First-principles data

half-Heusler TiNiSn (F-43m) by r2SCANh => G (polycrystalline average) 79.8 GPa, polycrystalline elastic modulus E 202 GPa, isotropic Poisson's ratio 0.265, elastic tensor component C11 256 GPa, elastic tensor component C12 86.2 GPa, elastic tensor component C13 86.2 GPa; vs expt.: shear modulus = 67.5 GPa (half-Heusler, isotropic polycrystal, printed as c44, RUS), Young's modulus = 171.6 GPa (half-Heusler, polycrystal, RUS), Poisson's ratio = 0.271 (half-Heusler, polycrystal, hot-pressed)